Computed values

compound  system  functional  remark  E_B, positive when bound, relative to interstitial H 5.0 Å deep in amorphous InGaZnO4, E_F = E_VBM of amorphous InGaZnO4 [eV]
V_O–H complex near the a-SiO2/a-InGaZnO4 interface, model 2  3.2 Å into the a-InGaZnO4 from interface 1  r2SCAN meta-GGA  one site in one model; a nearby site is lower; a lower state of another sort isn't counted; a lower structure may be missing; the passivant doesn't stay bonded at the defect; includes a wider rearrangement of the stack; an unsure charge correction; not checked against measurements  1.75